Calculated properties

## reactant complex of the gas-phase reaction Hf(CH3O)3Cp + Si(OH)(CH3)(OSiH3)2 → Hf(OSi(CH3)(OSiH3)2)(CH3O)3 + CpH, singlet; second reactant: a molecular model of a silanol beside a methyl; surface modeled: a low-k organosilicate
PBE0-D3(BJ)//ωB97X-D3(BJ) results
remark: not checked against measurements
H_rel (298 K, separated reactants as zero): -52.1 kJ/mol

## reaction Rh(PF3)2* → Rh(PF3)* + PF3* on Si-terminated MnP-type RhSi(011) (axes b < a < c)
harmonic transition-state theory on optB88-vdW//rev-vdW-DF2 results
remark: the same calculation in rev-vdW-DF2 missed its lab check on barriers
log10 k_fwd (s⁻¹) at 200 °C: -1.6
log10 k_fwd (s⁻¹) at 300 °C: 0.9
log10 k_fwd (s⁻¹) at 400 °C: 2.7
log10 kb (s⁻¹ per site, unit coverages) at 300 °C: 5.5

## MoSi2–O–MoSi2 sandwich with C11b-structure (110) leads and 2.8 interlayer atoms per nm², listed from the bottom up, close-packed rows parallel
DFT-r2SCAN results
remark: an idealized interface
electrons lost per unit area by the O (Bader analysis, negative if gained): -4.8 e/nm²

## polar orthorhombic (Pca21) Hf0.5Zr0.5O2 with La on 3.12% of the cation sites, Ga on 3.12% of the cation sites and compensating vacancies on 1.56% of the O sites, stress-free, one quasi-random Hf15Zr15LaGaO63 cell
DFT-r2SCAN results
remark: not checked against measurements
BH: 194 GPa
shear modulus (Voigt–Reuss–Hill average): 103 GPa

## gas-phase reaction Al(C2H5)F2 → Al(C2H5)F + F
a collision-limit estimate on ωB97M(2)//PBE0-D3(BJ) with Lindemann falloff results
remark: not checked against measurements
upper-limit log10 k (k in s⁻¹) at 300 °C with 100 Pa of N2 as bath gas: -42.4

## AlH2Cp adsorbed on Al-terminated γ-TiAl(110)
detailed balance with unit sticking on r²SCAN+rVV10//rev-vdW-DF2 results
remark: the same calculation in rev-vdW-DF2 missed its lab check on binding energies; a bond is so stretched that an adsorbate may be little more than its pieces; some starts fell apart, so it may be short-lived; the slab's lower magnetic state isn't used
log₁₀ of the desorption rate coefficient in s⁻¹ at 200 °C: -7.8
log₁₀ of the desorption rate coefficient in s⁻¹ at 300 °C: -3.4
log₁₀ of the desorption rate coefficient in s⁻¹ at 400 °C: -0.3

## the transition state of the gas-phase ligand exchange MoH2Cp2 + AlCl3 → MoHCp2Cl + AlHCl2, singlet path
ωB97X-D3(BJ) results
magnitude of ν_imag: 346 cm^-1
d(Mo–Al) of the additional bond between the reactants: 3.48 Å
Mo-Al MBO (additional reactant–reactant bond): 0.13
Hirshfeld partial charge summed over the first reactant's atoms: 0.46 e

## product complex of the gas-phase reaction SiCl(CH3)3 + Si(OH)3(Si(OH)3) → Si(CH3)3(Si(OH)3) + SiCl(OH)3, singlet; second reactant: a molecular model of an oxygen vacancy, which is an Si-Si bond; surface modeled: silica
r²SCAN-D4//ωB97X-D3(BJ) results
remark: not checked against measurements
H_rel (298 K, separated reactants as zero): -43.0 kJ/mol

## gas-phase C2H5I fragmenting into CH3CHI and atomic hydrogen, parent molecule: iodoethane
B2GP-PLYP-D3(BJ)//ωB97X-D3(BJ) results
remark: not checked against measurements
bond strength (BDE, 0 K): 4.10 eV

## a-In-Ga-Zn-O (In:Ga:Zn = 2:1:1) containing an H_i defect, mean over O sites bonded to 2 In + 2 Zn
DFT-r2SCAN results
remark: a learned potential made the glass; not checked against measurements
relative site energy versus the average O site (q = +1): 0.02 eV

## monoclinic (P21/c) HfO2 with In on 3.12% of the cation sites and Ta on 3.12% of the cation sites, stress-free, one quasi-random Hf30InTaO64 cell
r²SCAN+rVV10 results
average clamped static dielectric constant: 17.5
smallest principal component of the clamped static dielectric tensor: 14.3
ε2^S (static, ε1^S ≤ ε2^S ≤ ε3^S, principal values): 18.3
maximum principal value of the clamped static dielectric tensor (constant strain): 20.0

## CuAu-ordered GaAlAs2, Na-for-Ga substitution, an ordered alloy
DFT-r2SCAN results
remark: this charge state isn't settled
Q_Bader(Na), q = 0: 0.79 e

## YAu2 in I4/mmm, #139
r²SCAN + spin-orbit coupling + Boltzmann transport results
remark: the same calculation in r2SCAN missed its lab check
phonon-limited electrical resistivity along a at 373 K: 17.4 micro-ohm cm
c-axis phonon-limited resistivity at 373 K: 13.5 micro-ohm cm
phonon-limited electrical resistivity at 373 K, averaged over directions: 15.9 micro-ohm cm

## cyclo[CCCHCHCH]* → CHCHCHCC* on Si-terminated PtSi(011) (b < a < c)
harmonic transition-state theory on optB88-vdW//rev-vdW-DF2 results
remark: the same calculation in rev-vdW-DF2 missed its lab check on barriers; the surface itself rearranges
log10(k_−1/s⁻¹), reverse step, T = 300 °C: -0.9

## gaseous Ga2(OtBu)6, from the crystal with space group P-1, 1 formula unit per primitive cell, hypothetical packing copied from the In analogue, an ordered model of a disordered crystal
rev-vdW-DF2 results
dipole moment: 0.00 D
lowest harmonic wavenumber: 18 cm^-1
⟨Ga–O⟩: 1.876 Å

## amorphous HfO2 film surface with an areal OH density of 6.7/nm², HfCl4 adsorbed on a full inhibitor layer of butylphosphonic acid (bound by BuPO3H2 + OH* → PC4H10O3* + H2O; 3.3 per nm²), 1.19 nm² cell
transition-state theory on ωB97M-V//r²SCAN+rVV10 results
remark: not checked against measurements; it binds more strongly between the inhibitors; one patch of a glass that a learned potential made; rates may be too high at low temperature; with estimated vibrations
Arrhenius activation energy Ea,des for desorption of the intact molecule, T = 250 °C: 1.50 eV
log10[k_des,mol (s⁻¹)] at 150 °C: -0.5
log10[k_des,mol (s⁻¹)] at 250 °C: 3.0
log10[k_des,mol (s⁻¹)] at 350 °C: 5.3

## gas-phase reaction Ni(CO)3(NMe3) → Ni(CO)2(NMe3) + CO
PBE0-D3(BJ) results
remark: this method missed its lab check
ΔH_diss(298 K) of the bond: 114.0 kJ/mol
reaction entropy at 298 K and 1 bar: 171 J/(mol K)

## surface-bound Ru(c-CH2CHCHCHCHCH) on Ru (10-11)
rev-vdW-DF2 results
total net Bader charge summed over the adsorbate atoms: -0.38 e
adsorption-induced work function shift Δφ for a surface area of 0.93 nm² per adsorbate: -1.05 eV
harmonic ν_max of the adsorbate: 3047 cm^-1

## reaction TiCpCl3* + Al(CH3)3* → Al(CH3)3Cl* + TiCpCl2* on Al-terminated Al3Ti(110)
r²SCAN+rVV10//rev-vdW-DF2 results
remark: this method puts whole depositions too far uphill; may include the slab's own magnetism
reaction energy for separately adsorbed reactants and products: -0.50 eV

## elementary step SiH2F* → SiH2* + F* at the Co/Si-terminated (100) surface of CoSi
r²SCAN+rVV10//rev-vdW-DF2 results
remark: the same calculation in rev-vdW-DF2 missed its lab check; the slab's lower magnetic state isn't used
forward barrier Ea,fwd, referenced to the adsorbed reactant: 0.54 eV

## titanium monosilicide (TiSi) in Pnma, #62, (1 0 1) face, outer planes as cut: TiSi/Ti/Ti/TiSi at depths of 0.0/1.0/1.4/2.4 Å, axes: 6.5 × 3.6 × 5.0 Å
RPBE//rev-vdW-DF2 results
remark: not checked against measurements
E_surf (at mid-range chemical potentials): 2.52 J m-2

## surface reaction MoO2Cl2_ads → MoOCl2_ads + O_ads on Mo(110) with 6.2 × 10¹⁴ cm⁻² of preadsorbed O, 1.12 nm² cell
RPBE//rev-vdW-DF2 results
remark: the layer rearranges into a higher form than its reference, and a lower one may exist; an adsorbed state may be short-lived; it may split as it lands
forward barrier Ea,fwd, referenced to the adsorbed reactant: 0.55 eV

## the reaction Cl2* → 2 Cl* on Si-terminated C49-TiSi2(021) (axes a < c < b)
harmonic transition-state theory on rev-vdW-DF2 results
remark: this method missed its lab check on barriers; no saddle, as the path falls straight to the products; a reactant or product has no intact minimum
log10 kb (s⁻¹ per site, unit coverages) at 300 °C: -19.8

## bismuth (Bi) in R-3m, #166, decohesion between adjacent (0001) planes, A7 structure, cut between atomic planes 2.53 Å apart
DFT-r2SCAN results
remark: not checked against measurements
Griffith work of fracture after relaxation in a 1×1 in-plane cell (both fracture surfaces together): 0.332 J m-2
ideal work of separation W_sep to create two unrelaxed surfaces: 0.333 J m-2
maximum traction under rigid separation: 1.81 GPa
separation δ at maximum traction: 0.69 Å
unrelaxed cleavage energy per broken bond: 0.12 eV

## Si-N cleavage reaction in silicon nitride wet etching by aqueous HF2⁻ (model cluster Si(NH2)3-NHSiF3), 3 further explicit waters, etchant at 1 mol/L, associative path
LC-ωPBE-D3(BJ)/SMD//B3LYP-D4 results
remark: this method missed its lab check
ΔG(separated reactants → reactant complex) at 25 °C: 24.5 kJ/mol
first transition-state free energy referenced to the reactants at infinite separation (silicon–fluorine bond formation, 25 °C): 46.5 kJ/mol
G_rel of the 1st intermediate (adduct, T = 25 °C, referenced to separated reactants): -27.1 kJ/mol
free energy at 25 °C of the second activated complex (2 hydrogen transfers) relative to the sum of the individual reactant free energies: 43.5 kJ/mol
G_rel of intermediate 2 (adduct, 25 °C, reference: reactants at infinite separation): 48.4 kJ/mol
G(product complex) − G(separated reactants) at 25 °C: -1.4 kJ/mol

## amorphous InGaZnO4 of low density (5.24 g/cm³), O atom (bonded to 1 In, 1 Ga and 1 Zn at 1.81 to 2.08 Å), defect-free, quenched sample 4
HSE06 on r²SCAN geometries results
remark: such values missed their lab check; a learned potential made the glass
¹⁷O quadrupole coupling constant (C_Q): 6.47 MHz

## otherwise H-saturated Si(110) surface, band of the antisymmetric Ge-H stretch of GeH3 bonded to Si (one mode per cell) at the reacting site before the step GeH3* → GeH* + H2(g) (at two bonded surface atoms (Si-GeH3 and Si-H)), 1.3 nm² cell
DFT-PBEsol results
average interatomic distance in the bonds that stretch: 1.539 Å

## CH2CO* + O* → CHCO* + OH* on Co(0001)
harmonic transition-state theory on r²SCAN+rVV10//rev-vdW-DF2 results
remark: the same calculation in rev-vdW-DF2 missed its lab check on barriers
lg(kf/s⁻¹) at 200 °C, site-normalised, unit coverages: 4.2
lg(kf/s⁻¹) at 300 °C, site-normalised, unit coverages: 5.8
lg(kf/s⁻¹) at 400 °C, site-normalised, unit coverages: 7.0
log10 kb (s⁻¹ per site, unit coverages) at 300 °C: 1.1

## amorphous In-Ga-Zn oxide (In:Ga:Zn = 1:1:4), O atom (bonded to 1 In and 3 Zn; 3.83 Å from the defect) at interstitial H (charge +1; as a hydroxyl; nearest metals Zn at 2.3 Å, Ga at 2.5 Å, Zn at 2.5 Å, In at 2.6 Å and Zn at 2.9 Å)
DFT-r2SCAN results
remark: not checked against measurements; a learned potential made the glass; includes a lasting rearrangement of the glass; without the cell's charged background, about 0.2 eV higher per unit of positive charge; with the core hole its sign may differ
initial-state O 1s core-level binding energy shift relative to the O average in the defect-free film: 0.30 eV
change in the atom's initial-state O 1s binding energy on introducing the defect: -0.04 eV

## O-transfer step from adsorbed CCHCHCHCO to the Ni(111) surface, CCHCHCHCO* → CCHCHCHC* + O*
rev-vdW-DF2 results
d(C–O) at the transition state for the bond being cleaved: 1.83 Å
transition-state imaginary-mode wavenumber with immobile slab atoms, sign dropped: 252 cm^-1
Bader charge on the adsorbate in the transition state (net): -1.32 e
ZPE(TS) − ZPE(reactant state): -0.04 eV

## hafnon (hafnium silicate), N-for-O substitution, in its lowest form at each charge
DFT-HSE06 results
remark: not checked against measurements
relaxation volume (charge state -1, electron reservoir at the VBM): 3.3 Å^3
charge-state -1 relaxation volume, Fermi level pinned to the conduction band edge: -0.7 Å^3
biaxial strain coefficient of the formation energy ((001) plane, tensile strain positive) in charge state -1, Fermi energy at the valence-band maximum: -46 meV/%
minimum ∂E_form/∂ε over orientations, uniaxial tension along [100] with lateral relaxation, charge state -1, Fermi level at Ev: -23 meV/%
strain coefficient of the formation energy (tension positive) for uniaxial loading along [100] with free lateral relaxation, most positive over orientations, charge -1, Fermi level at EV: -20 meV/%

## amorphous 1:4:1 indium-gallium-zinc oxide, Ga atom (bonded to 4 O; 3.18 Å from the defect) at interstitial H (charge -1; as a hydroxyl; nearest metals Ga at 2.4 Å, Zn at 2.6 Å, In at 2.8 Å, In at 2.9 Å and Ga at 3.2 Å)
DFT-r2SCAN results
remark: not checked against measurements; a learned potential made the glass; metals trap two of the electrons, and in HSE06 such forms are almost never as stable as charge +1; without the cell's charged background, about 0.2 eV higher per unit of positive charge; with the core hole its sign may differ
initial-state Ga 1s core-level binding energy shift relative to the Ga average in the defect-free film: -0.41 eV
change in the atom's initial-state Ga 1s binding energy on introducing the defect: -0.10 eV